Calculated properties

compound	symmetry	system	method	remark	result
orthorhombic Mo2PtRh	#65	-	r2SCAN meta-GGA	-	volume 14.9 Å³/atom
orthorhombic CoH5La	#71	-	DFT-LDA	doubtful: it includes the strain energy of another functional's geometry	E_f -0.58 eV/atom
CoCu4Al7	Cmm2	at 16 GPa	BLYP	-	D(E) averaged from about 0.4 eV below to about 0.4 eV above E_F 0.371 states/eV per atom
tetragonal SSiU	#129	+2.4% biaxial strain parallel to (001), zero out-of-plane strain	HISS	-	largest atomic spin magnetic moment 1.868 μ_B
hexagonal Al3AuGe2In3	#189	-	MACE-MPA-0 (machine-learned potential)	-	bulk elastic modulus 57 GPa
orthorhombic Cd2Eu	#74	-	r2SCAN meta-GGA	-	D(E) averaged from about 0.4 eV below to about 0.4 eV above E_F 1.850 states/eV per atom; spin polarization near E_F 71.61 %; largest atomic spin magnetic moment 6.534 μ_B
cubic HfIr2Mn	#225	-	HSE03	-	bulk elastic modulus 216 GPa
TaRu5Si4	P4/mmm	-	MACE-MPA-0 (machine-learned potential)	-	Hill shear modulus 105.0 GPa; VRH-averaged elastic modulus E 280.6 GPa; C11 511.2 GPa; C12 168.3 GPa; C13 186.5 GPa; C33 455.9 GPa
rhombohedral Co4CuTi3	#166	-	GGA-PBEsol	-	E_f -0.36 eV/atom
hexagonal Ir7Pd2	#189	-	r2SCAN meta-GGA	-	E_f 0.25 eV/atom
tetragonal Be2Hg2Te5Zn	#119	-	r2SCAN meta-GGA	-	calculated electronic band gap 0.94 eV
wurtzite-stannite Cu2Se4SiZn	-	P = 0.5 GPa	GGA-PBEsol	-	onset energy of strong light absorption (abs. coeff. 10/μm) 2.221 eV; optical reflectance for 589 nm light 32.01 %; 589 nm refractive index 3.565; 589 nm extinction coefficient 0.367; 193 nm refractive index 1.974; 193 nm extinction coefficient 2.162
rhombohedral Re2SSeTe2	#160	-	HSE06 hybrid DFT	doubtful: it includes the strain energy of another functional's geometry	E_f -0.02 eV/atom
rhombohedral Al7P4Sb3	#146	-3% biaxial strain parallel to (11-20), zero out-of-plane strain	GGA-PBEsol	-	hole effective mass (harmonic mean over directions) 0.334 m0; elastic strain energy 24.23 meV per atom; mean in-plane stress σ_∥ (positive = tensile) -5.695 GPa
Ag3RhCo6	P3m1	-	HSE06 hybrid DFT	doubtful	volume 14.2 Å³/atom
monoclinic C4H6N6O3	#15	-	HSE06+D3(BJ)	-	calculated electronic band gap 3.43 eV